Calculated properties

transition state 1 of the Si(NH$_{2}$)$_{2}$(OH)-NHSiH$_{3}$ + OH⁻ reaction in water (Si-N cleavage, silicon nitride cluster model), no further explicit waters, etchant at 1 mol/L, associative path; at this point: Si-O forms and H transfer
functional: ωB97M-V/SMD//B3LYP-D4
Si-N Wiberg bond order (bond to the leaving group): 0.69
net atomic charge of the silicon centre from intrinsic atomic orbitals: 1.75 e
intrinsic atomic orbital (IAO) charge of the departing nitrogen: -1.20 e
Wiberg bond index (WBI) for the incipient Si–O bond: 0.20

the third transition state in the aqueous cleavage of the Si-N bond of Si(NH2)2F-NHSiH3 (a cluster model of silicon nitride) by water, 1 further explicit water, in pure water, associative path; at this point: H transfer
functional: ωB97M-V/SMD//B3LYP-D4
Si-N Wiberg bond order (bond to the leaving group): 0.45
net atomic charge of the silicon centre from intrinsic atomic orbitals: 1.82 e
intrinsic atomic orbital (IAO) charge of the departing nitrogen: -0.96 e

the first transition state in the aqueous cleavage of the Si-N bond of Si(NH2)F2-N(SiH3)2 (a cluster model of silicon nitride) by HF, 3 further explicit waters, etchant at 1 mol/L, associative path; at this point: Si-F forms and 4 H transfers
functional: ωB97M-V/SMD//B3LYP-D4
Si-N Wiberg bond order (bond to the leaving group): 0.77
net atomic charge of the silicon centre from intrinsic atomic orbitals: 1.93 e
intrinsic atomic orbital (IAO) charge of the departing nitrogen: -1.34 e
Wiberg bond index (WBI) for the incipient Si–F bond: 0.14

first transition state in the aqueous cleavage of the Si-N bond of SiF3-NHSiH3 (a cluster model of silicon nitride) by HF with acetic acid, 3 further explicit waters, etchant at 1 mol/L, its parts already together, associative path; at this point: Si-F forms and H transfer
functional: ωB97M-V/SMD//B3LYP-D4
Si-N Wiberg bond order (bond to the leaving group): 0.85
net atomic charge of the silicon centre from intrinsic atomic orbitals: 2.05 e
intrinsic atomic orbital (IAO) charge of the departing nitrogen: -1.20 e
Wiberg bond index (WBI) for the incipient Si–F bond: 0.09

the fourth transition state in the aqueous cleavage of the Si-N bond of Si(NH2)2F-NHSiH3 (a cluster model of silicon nitride) by water, 3 further explicit waters, in pure water, associative path; at this point: H transfer
functional: ωB97M-V/SMD//B3LYP-D4
Si-N Wiberg bond order (bond to the leaving group): 0.43
net atomic charge of the silicon centre from intrinsic atomic orbitals: 1.81 e
intrinsic atomic orbital (IAO) charge of the departing nitrogen: -0.94 e

second intermediate in the aqueous cleavage of the Si-N bond of SiF3-N(SiH3)2 (a cluster model of silicon nitride) by HF with H3O⁺, 3 further explicit waters, etchant at 1 mol/L, its parts already together, associative path; at this point: adduct
functional: ωB97M-V/SMD//B3LYP-D4
Si-N Wiberg bond order (bond to the leaving group): 0.47
net atomic charge of the silicon centre from intrinsic atomic orbitals: 2.05 e
intrinsic atomic orbital (IAO) charge of the departing nitrogen: -1.11 e

second intermediate in the aqueous cleavage of the Si-N bond of Si(OH)2-NH in the ring Si(OH)2NH(SiH2NH)2 (a cluster model of silicon nitride) by water (helped by H3PO4), 3 further explicit waters, etchant at 1 mol/L, associative path; at this point: adduct
functional: ωB97M-V/SMD//B3LYP-D4
Si-N Wiberg bond order (bond to the leaving group): 0.74
net atomic charge of the silicon centre from intrinsic atomic orbitals: 1.80 e
intrinsic atomic orbital (IAO) charge of the departing nitrogen: -1.20 e

the fifth transition state in the aqueous cleavage of the Si-N bond of Si(NH2)3-NHSiH3 (a cluster model of silicon nitride) by H3PO4 with H3O⁺, 3 further explicit waters, etchant at 1 mol/L, its parts already together, associative path; at this point: H transfer
functional: ωB97M-V/SMD//B3LYP-D4
Si-N Wiberg bond order (bond to the leaving group): 0.60
net atomic charge of the silicon centre from intrinsic atomic orbitals: 1.71 e
intrinsic atomic orbital (IAO) charge of the departing nitrogen: -1.08 e

second intermediate in the aqueous cleavage of the Si-N bond of Si(NHSiH3)2(NH2)-NHSiH3 (a cluster model of silicon nitride) by acid hydrolysis with H3O⁺, 3 further explicit waters, etchant at 1 mol/L, associative path; at this point: adduct
functional: ωB97M-V/SMD//B3LYP-D4
Si-N Wiberg bond order (bond to the leaving group): 0.66
net atomic charge of the silicon centre from intrinsic atomic orbitals: 1.71 e
intrinsic atomic orbital (IAO) charge of the departing nitrogen: -1.11 e
Si–O Wiberg index for the newly created bond: 0.59

first transition state in the aqueous cleavage of the Si-N bond of Si(NHSiH3)F2-NHSiH3 (a cluster model of silicon nitride) by water, 3 further explicit waters, in pure water, associative path; at this point: Si-O forms
functional: ωB97M-V/SMD//B3LYP-D4
Si-N Wiberg bond order (bond to the leaving group): 0.80
net atomic charge of the silicon centre from intrinsic atomic orbitals: 1.91 e
intrinsic atomic orbital (IAO) charge of the departing nitrogen: -1.20 e
Wiberg bond index (WBI) for the incipient Si–O bond: 0.16

fourth transition state in the aqueous cleavage of the Si-N bond of Si(NHSiH3)F2-NHSiH3 (a cluster model of silicon nitride) by HF2⁻, 3 further explicit waters, etchant at 1 mol/L, associative path; at this point: Si-N breaks
functional: ωB97M-V/SMD//B3LYP-D4
Si-N Wiberg bond order (bond to the leaving group): 0.07
net atomic charge of the silicon centre from intrinsic atomic orbitals: 1.98 e
intrinsic atomic orbital (IAO) charge of the departing nitrogen: -1.00 e

the second transition state in the aqueous cleavage of the Si-N bond of Si(NH2)3-N(SiH3)2 (a cluster model of silicon nitride) by water (helped by H2SO4), 3 further explicit waters, etchant at 1 mol/L, its parts already together, associative path; at this point: H transfer
functional: ωB97M-V/SMD//B3LYP-D4
Si-N Wiberg bond order (bond to the leaving group): 0.73
net atomic charge of the silicon centre from intrinsic atomic orbitals: 1.72 e
intrinsic atomic orbital (IAO) charge of the departing nitrogen: -1.33 e

the first transition state in the aqueous cleavage of the Si-N bond of Si(OSiH3)2(NH2)-NHSiH3 (a cluster model of silicon oxynitride) by H3PO4, 3 further explicit waters, etchant at 1 mol/L, associative path; at this point: Si-O forms
functional: ωB97M-V/SMD//B3LYP-D4
Si-N Wiberg bond order (bond to the leaving group): 0.85
net atomic charge of the silicon centre from intrinsic atomic orbitals: 1.85 e
intrinsic atomic orbital (IAO) charge of the departing nitrogen: -1.18 e
Wiberg bond index (WBI) for the incipient Si–O bond: 0.15

fourth transition state in the aqueous cleavage of the Si-N bond of Si(OH)3-NH2 (a cluster model of silicon nitride) by F⁻, 3 further explicit waters, etchant at 1 mol/L, associative path; at this point: Si-N breaks
functional: ωB97M-V/SMD//B3LYP-D4
Si-N Wiberg bond order (bond to the leaving group): 0.20
net atomic charge of the silicon centre from intrinsic atomic orbitals: 1.89 e
intrinsic atomic orbital (IAO) charge of the departing nitrogen: -0.81 e

the fourth transition state in the aqueous cleavage of the Si-N bond of Si(NH2)2F-NHSiH3 (a cluster model of silicon nitride) by HF with HCl, 3 further explicit waters, etchant at 1 mol/L, its parts already together, associative path; at this point: 2 H transfers
functional: ωB97M-V/SMD//B3LYP-D4
Si-N Wiberg bond order (bond to the leaving group): 0.47
net atomic charge of the silicon centre from intrinsic atomic orbitals: 1.84 e
intrinsic atomic orbital (IAO) charge of the departing nitrogen: -0.94 e

the second transition state in the aqueous cleavage of the Si-N bond of Si(NH2)3-NHSiH3 (a cluster model of silicon nitride) by H2SO4, 3 further explicit waters, etchant at 1 mol/L, its parts already together, associative path; at this point: H transfer
functional: ωB97M-V/SMD//B3LYP-D4
Si-N Wiberg bond order (bond to the leaving group): 0.79
net atomic charge of the silicon centre from intrinsic atomic orbitals: 1.74 e
intrinsic atomic orbital (IAO) charge of the departing nitrogen: -1.19 e

second TS of H$_{3}$PO$_{4}$-promoted hydrolytic Si–N bond scission in aqueous Si(NH$_{2}$)F$_{2}$-NH$_{2}$ (a molecular model of silicon nitride), 3 further explicit waters, etchant at 1 mol/L, associative path; at this point: H transfer
functional: ωB97M-V/SMD//B3LYP-D4
Si-N Wiberg bond order (bond to the leaving group): 0.44
net atomic charge of the silicon centre from intrinsic atomic orbitals: 1.95 e
intrinsic atomic orbital (IAO) charge of the departing nitrogen: -0.78 e

second TS of H$_{2}$SO$_{4}$-promoted hydrolytic Si–N bond scission in aqueous Si(NHSiH$_{3}$)$_{2}$F-NHSiH$_{3}$ (a molecular model of silicon nitride), 3 further explicit waters, etchant at 1 mol/L, its parts already together, associative path; at this point: H transfer
functional: ωB97M-V/SMD//B3LYP-D4
Si-N Wiberg bond order (bond to the leaving group): 0.55
net atomic charge of the silicon centre from intrinsic atomic orbitals: 1.79 e
intrinsic atomic orbital (IAO) charge of the departing nitrogen: -0.95 e

fifth intermediate in the aqueous cleavage of the Si-N bond of Si(NH2)2(OH)-NHSiH3 (a cluster model of silicon nitride) by H2SO4, 3 further explicit waters, etchant at 1 mol/L, its parts already together, associative path; at this point: adduct
functional: ωB97M-V/SMD//B3LYP-D4
Si-N Wiberg bond order (bond to the leaving group): 0.45
net atomic charge of the silicon centre from intrinsic atomic orbitals: 1.76 e
intrinsic atomic orbital (IAO) charge of the departing nitrogen: -0.93 e

intermediate 1 in the scission of the Si-N bond of SiCN (cluster model Si(NH$_{2}$)$_{3}$-N(CH$_{3}$)$_{2}$) by the OH⁻ anion in an aqueous medium, 3 further explicit waters, etchant at 1 mol/L, associative path; at this point: adduct
functional: ωB97M-V/SMD//B3LYP-D4
Si-N Wiberg bond order (bond to the leaving group): 0.52
net atomic charge of the silicon centre from intrinsic atomic orbitals: 1.67 e
intrinsic atomic orbital (IAO) charge of the departing nitrogen: -0.64 e
Si–O Wiberg index for the newly created bond: 0.51

second intermediate that forms as the OH⁻ ion splits the Si–N bond of an aqueous Si(NHSiH$_{3}$)$_{3}$-NH$_{2}$ cluster used to model Si3N4, 3 further explicit waters, etchant at 1 mol/L, associative path; at this point: adduct
functional: ωB97M-V/SMD//B3LYP-D4
Si-N Wiberg bond order (bond to the leaving group): 0.34
net atomic charge of the silicon centre from intrinsic atomic orbitals: 1.71 e
intrinsic atomic orbital (IAO) charge of the departing nitrogen: -0.77 e
Si–O Wiberg index for the newly created bond: 0.73

third activated complex formed as the HF$_{2}$⁻ ion breaks the Si–N bond of Si(NH$_{2}$)$_{2}$F-NHSiH$_{3}$ (a cluster mimicking silicon nitride) in aqueous solution, 6 further explicit waters, etchant at 1 mol/L, associative path; at this point: H transfer
functional: ωB97M-V/SMD//B3LYP-D4
Si-N Wiberg bond order (bond to the leaving group): 0.61
net atomic charge of the silicon centre from intrinsic atomic orbitals: 1.84 e
intrinsic atomic orbital (IAO) charge of the departing nitrogen: -1.07 e

third intermediate in the aqueous cleavage of the Si-N bond of Si(NH2)3-N(CH3)SiH3 (a cluster model of SiCN) by OH⁻, 3 further explicit waters, etchant at 1 mol/L, associative path; at this point: adduct
functional: ωB97M-V/SMD//B3LYP-D4
Si-N Wiberg bond order (bond to the leaving group): 0.44
net atomic charge of the silicon centre from intrinsic atomic orbitals: 1.71 e
intrinsic atomic orbital (IAO) charge of the departing nitrogen: -0.82 e
Si–O Wiberg index for the newly created bond: 0.70

the second transition state in the aqueous cleavage of the Si-N bond of Si(OH)3-N(SiH3)2 (a cluster model of silicon nitride) by water (helped by ethylenediamine), 3 further explicit waters, etchant at 1 mol/L, associative path; at this point: H transfer
functional: ωB97M-V/SMD//B3LYP-D4
Si-N Wiberg bond order (bond to the leaving group): 0.43
net atomic charge of the silicon centre from intrinsic atomic orbitals: 1.82 e
intrinsic atomic orbital (IAO) charge of the departing nitrogen: -1.20 e

third activated complex formed as the H$_{2}$F$_{3}$⁻ ion breaks the Si–N bond of Si(NH$_{2}$)$_{2}$F-NHSiH$_{3}$ (a cluster mimicking silicon nitride) in aqueous solution, 3 further explicit waters, etchant at 1 mol/L, associative path; at this point: Si-O forms
functional: ωB97M-V/SMD//B3LYP-D4
Si-N Wiberg bond order (bond to the leaving group): 0.78
net atomic charge of the silicon centre from intrinsic atomic orbitals: 1.86 e
intrinsic atomic orbital (IAO) charge of the departing nitrogen: -1.17 e
Wiberg bond index (WBI) for the incipient Si–O bond: 0.11

third intermediate in the aqueous cleavage of the Si-N bond of SiF3-NHSiH3 (a cluster model of silicon nitride) by NH2OH (by its O), 3 further explicit waters, etchant at 1 mol/L, associative path; at this point: adduct
functional: ωB97M-V/SMD//B3LYP-D4
Si-N Wiberg bond order (bond to the leaving group): 0.65
net atomic charge of the silicon centre from intrinsic atomic orbitals: 1.90 e
intrinsic atomic orbital (IAO) charge of the departing nitrogen: -1.19 e

first transition state in the aqueous cleavage of the Si-N bond of Si(NH2)3-N(SiH3)2 (a cluster model of silicon nitride) by water (helped by NH4⁺), 3 further explicit waters, etchant at 1 mol/L, associative path; at this point: Si-O forms and H transfer
functional: ωB97M-V/SMD//B3LYP-D4
Si-N Wiberg bond order (bond to the leaving group): 0.77
net atomic charge of the silicon centre from intrinsic atomic orbitals: 1.73 e
intrinsic atomic orbital (IAO) charge of the departing nitrogen: -1.32 e
Wiberg bond index (WBI) for the incipient Si–O bond: 0.11

second intermediate that forms as the H$_{2}$F$_{3}$⁻ ion splits the Si–N bond of an aqueous SiF$_{3}$-N(SiH$_{3}$)$_{2}$ cluster used to model Si3N4, 3 further explicit waters, etchant at 1 mol/L, associative path; at this point: adduct
functional: ωB97M-V/SMD//B3LYP-D4
Si-N Wiberg bond order (bond to the leaving group): 0.59
net atomic charge of the silicon centre from intrinsic atomic orbitals: 1.94 e
intrinsic atomic orbital (IAO) charge of the departing nitrogen: -1.33 e

the second transition state in the aqueous cleavage of the Si-N bond of Si(NHSiH3)3-NH2 (a cluster model of silicon nitride) by NH2OH (by its O), 3 further explicit waters, etchant at 1 mol/L, associative path; at this point: Si-N breaks
functional: ωB97M-V/SMD//B3LYP-D4
Si-N Wiberg bond order (bond to the leaving group): 0.17
net atomic charge of the silicon centre from intrinsic atomic orbitals: 1.74 e
intrinsic atomic orbital (IAO) charge of the departing nitrogen: -0.82 e

third transition state for H$_{2}$SO$_{4}$-assisted hydrolysis of the Si–N bond in the silicon nitride cluster model Si(NHSiH$_{3}$)$_{3}$-NH$_{2}$ in aqueous solution, 3 further explicit waters, etchant at 1 mol/L, its parts already together, associative path; at this point: H transfer
functional: ωB97M-V/SMD//B3LYP-D4
Si-N Wiberg bond order (bond to the leaving group): 0.43
net atomic charge of the silicon centre from intrinsic atomic orbitals: 1.71 e
intrinsic atomic orbital (IAO) charge of the departing nitrogen: -0.76 e

the fifth transition state in the aqueous cleavage of the Si-N bond of Si(OSiH3)(NH2)2-NHSiH3 (a cluster model of silicon oxynitride) by acid hydrolysis with H3O⁺, 3 further explicit waters, etchant at 1 mol/L, associative path; at this point: 3 H transfers
functional: ωB97M-V/SMD//B3LYP-D4
Si-N Wiberg bond order (bond to the leaving group): 0.59
net atomic charge of the silicon centre from intrinsic atomic orbitals: 1.75 e
intrinsic atomic orbital (IAO) charge of the departing nitrogen: -1.13 e

first intermediate in the aqueous cleavage of the Si-N bond of Si(OH)3-NH2 (a cluster model of silicon nitride) by water (helped by ethylenediamine), 3 further explicit waters, etchant at 1 mol/L, associative path; at this point: adduct
functional: ωB97M-V/SMD//B3LYP-D4
Si-N Wiberg bond order (bond to the leaving group): 0.37
net atomic charge of the silicon centre from intrinsic atomic orbitals: 1.82 e
intrinsic atomic orbital (IAO) charge of the departing nitrogen: -0.76 e